Simulation summary

Hole-type charge carriers in Bi3ScSe6 in P21/m was studied in r2SCAN + spin-orbit coupling (remark: The undoped crystal's own electrons and holes change the coefficient by 10 μV/K or more up to 10¹⁹ per cm³ at 600 K and up to 10²⁰ at 900 K, and the second set's often at heavier doping and lower temperature too. Those values, of which some even have their sign reversed, hang on the gap, and on giving electrons and holes the same relaxation time. r2SCAN usually makes a gap too narrow. HSE06 gives these bands a gap of 0.56 eV), where its thermopower at 300 K for a doping level of 1e+18 cm⁻³ equals 490 μV K⁻¹, its thermopower at 300 K for a doping level of 1e+19 cm⁻³ equals 295 μV K⁻¹, its thermopower at 300 K for a doping level of 1e+20 cm⁻³ equals 118 μV K⁻¹ and its thermopower at 300 K for a doping level of 1e+21 cm⁻³ equals 25 μV K⁻¹.
Within HSE06 + spin-orbit coupling, hole-type charge carriers in CaBi4S7 in Cm is found to have a thermopower at 300 K for a doping level of 1e+18 cm⁻³ of 420 μV K⁻¹, a thermopower at 300 K for a doping level of 1e+19 cm⁻³ of 238 μV K⁻¹, a thermopower at 300 K for a doping level of 1e+20 cm⁻³ of 140 μV K⁻¹ and a thermopower at 300 K for a doping level of 1e+21 cm⁻³ of 66 μV K⁻¹.
Within HSE06 + spin-orbit coupling, hole-type charge carriers in NaCl-type MgSe is found to have a thermopower at 300 K for a doping level of 1e+18 cm⁻³ of 550 μV K⁻¹, a thermopower at 300 K for a doping level of 1e+19 cm⁻³ of 354 μV K⁻¹, a thermopower at 300 K for a doping level of 1e+20 cm⁻³ of 174 μV K⁻¹ and a thermopower at 300 K for a doping level of 1e+21 cm⁻³ of 63 μV K⁻¹.
Within HSE06 + spin-orbit coupling, hole-type charge carriers in KNaS in Pnma is found to have a thermopower at 300 K for a doping level of 1e+18 cm⁻³ of 652 μV K⁻¹, a thermopower at 300 K for a doping level of 1e+19 cm⁻³ of 454 μV K⁻¹, a thermopower at 300 K for a doping level of 1e+20 cm⁻³ of 266 μV K⁻¹ and a thermopower at 300 K for a doping level of 1e+21 cm⁻³ of 115 μV K⁻¹.